First-principles data

Calculations on Ti2WHfSi4 in Pm, No. 6 with HISS+SOC yield an average volume per atom of 14.7 Å3/atom.

Calculations on PtTa in P4/mmm, No. 123 with hybrid DFT (HSE06) yield an elastic Debye temperature θD of 346.0 K.

With DFT-PBEsol, we obtain for HfK2H6 in P-62m, No. 189 (remark: without LO-TO splitting) a maximum zone-center phonon frequency (no LO-TO splitting) of 1406 1/cm.

With TASK, we obtain for GeS2 in I-42d, No. 122 (under biaxial strain of -1.5% in the (001) plane) a calculated VBM–CBM gap of 3.53 eV. In experiments on unstrained GeS2 (amorphous), the optical gap is 3.07 eV.

With DFT-PBEsol, we obtain for Ru3Co in P4/mmm, No. 123 an average volume per atom of 12.6 Å3/atom.

Calculations on Co2Ru2YLaB4 in C222, No. 21 (+1.5% [100] uniaxial strain) with CHGNet 0.3.0 (machine-learned potential) yield a minimum optical phonon frequency ω_min at the Γ point (imaginary modes negative) of 36.91 1/cm.

With PET-OMat-S (machine-learned potential), we obtain for A15 Cr3Si a minimum optical phonon frequency ω_min at the Γ point (imaginary modes negative) of 211.6 1/cm.

Calculations on PtHfS3Se in Cm, No. 8 with r²SCAN+rVV10 yield a ΔHf of -1.05 eV per atom.

With r²SCAN-L, we obtain for Cu2GeS2Te in Imm2 (remark: doubtful: the gap is so narrow that the bands may be inverted) a CBM effective mass of 0.27 m₀.

Calculations on InAgFr2Cl6 in Fm-3m, No. 225 with DFT (r2SCAN) yield an average volume per atom of 29.6 Å3/atom.

Calculations on Cu3AlS4 in I-42m with DFT-PBEsol yield a ΔHf of -0.54 eV per atom.

With vdW-DF2, we obtain for Fe3Ru3TiHf2Ge3 in Imm2, No. 44 a formation energy referenced to the F-43m phases of TiRuFeGe and HfRuFeGe of 5.037 meV atom⁻¹.